| compound | system | theory | remark | result |
|---|---|---|---|---|
| bilayer of a-HfO2 on top of a-InGaZnO4 | interstitial O (charge -2; 5.8 Å into the amorphous HfO2 from the interface; nearest its centre are O at 0.0 Å, Hf at 2.0 Å and Hf at 2.0 Å) in a stack | PBEsol on HSE06 geometries | atoms' shifts narrowly missed their lab check; one small model of the interface; includes a wider rearrangement of the stack; atoms move off their sites | initial-state Hf 4f binding-energy shift caused by the defect (one atom 2.0 Å from the defect's centre, the lower in value of 2 sorts there) -0.45 eV; initial-state Hf 4f binding-energy shift caused by the defect (one atom 2.0 Å from the defect's centre, the higher in value of 2 sorts there) -0.31 eV; initial-state Hf 4f binding-energy shift caused by the defect (one atom 2.3 Å from the defect's centre) -0.27 eV; initial-state O 1s binding-energy shift caused by the defect (one atom 2.5 Å from the defect's centre, the 3rd highest in value of 3 sorts there) -0.43 eV; initial-state O 1s binding-energy shift caused by the defect (one atom 2.5 Å from the defect's centre, the 2nd highest in value of 3 sorts there) -0.33 eV; initial-state O 1s binding-energy shift caused by the defect (one atom 2.5 Å from the defect's centre, the highest in value of 3 sorts there) 0.06 eV |
| bilayer of a-HfO2 on top of a-InGa3Zn2O8 | O vacancy with added 2 F (charge 0; 1.4 Å into the amorphous HfO2 from the interface; nearest its centre are F at 0.8 Å, F at 1.6 Å and Hf at 1.9 Å) in a stack | PBEsol on HSE06 geometries | atoms' shifts narrowly missed their lab check; one small model of the interface; includes a wider rearrangement of the stack | initial-state Hf 4f binding-energy shift caused by the defect (one atom 1.9 Å from the defect's centre) 0.13 eV; initial-state Hf 4f binding-energy shift caused by the defect (one atom 2.0 Å from the defect's centre) 0.25 eV; initial-state Zn 2p binding-energy shift caused by the defect (one atom 2.1 Å from the defect's centre) -0.27 eV; initial-state O 1s binding-energy shift caused by the defect (one atom 2.3 Å from the defect's centre) -0.08 eV; initial-state O 1s binding-energy shift caused by the defect (one atom 2.5 Å from the defect's centre) -0.04 eV; initial-state O 1s binding-energy shift caused by the defect (one atom 2.8 Å from the defect's centre) 0.10 eV |